First-principles data

BiIn3S4 (space group Cc), Sn on the Bi site (Sn_Bi), Δμ at the growth limit of lowest defect ΔH_f | r²SCAN+rVV10 with HSE06 band edges | defect formation energy at mid-gap: -0.08 eV